Simulation summary

H/W(110) at a coverage of 7.1 atoms/nm², recoil ejection of WH from the surface, WH kicked as a unit along the outward surface normal, shared ligands included, bound by 10 W-W, 2 W-H and 2 H-W bonds, W 1.07 Å below the topmost atom, 0.85 nm² supercell, T = 0 K by r2SCAN molecular dynamics (remark: not checked against measurements) -> outward kinetic energy of the emitted tungsten atom far from the surface, estimated for a recoil of 11.43 eV 0.53 eV, outward kinetic energy of the emitted tungsten atom far from the surface, estimated for a recoil of 15.06 eV 4.16 eV